Within DD-PBE0 on HSE06 geometries, N substituting for O paired with Ta substituting for Hf in monoclinic HfO<sub>2</sub> (P2<sub>1</sub>/c) (charge +1, spin 1/2, on the O site with 3 Hf at a mean 2.08 Å, about C1 symmetry, nucleus: Ta with 6 O at 1.94 to 2.17 Å and 1 N at 2.02 Å, part of the defect, 2.02 Å from the atom with the most spin) (remark: this charge is never the stable one) is found to have a site spin magnetisation (Voronoi-cell integration) of -0.013 electrons.